Simulation summary

Pt7CoSi2 (space group I4/mmm); DFT-LDA; volume 14.5 Å³ per atom